DFT results

[DFT-r2SCAN] orthorhombic ScRhGe (Pnma, #62): formation energy per atom = -1.05 eV per atom
[DFT-r2SCAN] cubic Ni₂GaO₄ (Fd-3m, #227) (remark: the crystal is unstable): ΔE for O₂ release = 1.03 eV per molecule
[DFT-HSE06] monoclinic Be₂Sn₂AsP₃ (C2, #5): calculated minimum direct energy gap = 1.62 eV, calculated band gap in the presence of spin-orbit coupling = 1.45 eV
[DFT-HSE06] orthorhombic MgH₂ (Pbca, #61): calculated bandgap energy = 2.98 eV
[DFT-r2SCAN] VWAsP (Pmn21), (011) surface (remark: on the P side of (011), O next to V, H to P): energy of dissociatively adsorbed H₂O with adjacent fragments, using the r²SCAN functional = -1.39 eV
[DFT-r2SCAN] monoclinic AgCuCdSiS₄ (Pc, #7): formation energy per atom = -0.61 eV per atom
[r2SCAN+rVV10] hexagonal YRh₂Si (P6₃/mmc, #194), (10-10) surface: vacuum work function = 3.86 eV
[r2SCAN+rVV10] tetragonal Cs₂K₂OBr₂ (I4/mmm, #139): net magnetic moment μ = 0.00 μ_B/atom
[DFT-r2SCAN] Rh2ZrGa (I4/mmm): volume = 15.5 A^3/atom
[DFT-r2SCAN] tetragonal ZrAl₂Si (I4/mmm, #139): net magnetic moment μ = 0.00 μ_B/atom
[DFT-r2SCAN] AgCd2AlO4 (I-42m): net magnetic moment μ = 0.00 μ_B/atom
[r2SCAN+rVV10] orthorhombic NdTeSe₂ (Cmcm, #63), (010) surface: γ_surf = 0.18 J/m2